Calculated properties

crystal & space group & case & method & remark & result \\
\hline
titanium gallium selenide (Ti$_{6}$Ga$_{2}$Se) & #225 & - & MACE-MPA-0 (machine-learned potential) & - & compression modulus 107 GPa \\
Co$_{3}$AgCu$_{4}$ intermetallic & #8 & shear strain of +1.12% between the [100] and [010] directions & HSE06 hybrid DFT & doubtful: the cells may be in different spin or electronic states, so their differences needn't come from the stated change & net magnetization 0.76 μB/atom \\
BaPt$_{4}$Ag intermetallic & #216 & - & PET-OMat-S (machine-learned potential) & - & heat of formation -0.35 eV atom⁻¹ \\
lithium yttrium bromide (LiYBr$_{4}$) & #10 & - & rev-vdW-DF2 & doubtful & electron band mass 0.95 mₑ \\
WMoO6 & R3m & - & PET-MAD-S 1.6 (machine-learned potential) & - & cell volume per atom 14.2 Å^3/atom \\
titanium tungsten selenide (Ti$_{2}$WSe$_{6}$) & #12 & - & TASK & - & density of states N(E) averaged over approximately E$_{F}$ ± 0.2 eV 0.491 states/eV per atom \\
PdRb$_{2}$SSe & #8 & - & DFT (PBEsol) & - & heat of formation -0.90 eV atom⁻¹ \\
Zr2MoSi2 & P4/mbm & - & SG4 & - & cell volume per atom 16.7 Å^3/atom \\
copper chloride (CuCl$_{2}$) & - & free-standing 2D crystal, uniaxial strain of +1.2% in the sheet plane, transverse to the shortest primitive vector & r2SCAN+D4 & - & net magnetization 0.33 μB/atom \\
lithium silver indium chloride (LiAg$_{2}$InCl$_{6}$) & #146 & - & WC & - & directionally averaged hole effective mass (harmonic mean) 3.167 mₑ \\
SrSiOSe$_{2}$ & #19 & constrained to the SrGeOSe$_{2}$ lattice & DFT (PBEsol) & - & calculated band gap 3.16 eV \\
Li2MgCdSb2 & P-4m2 & on the lattice of Li2MgCdBi2 & MACE-MPA-0+D3(BJ) (machine-learned potential) & - & compression modulus 29 GPa \\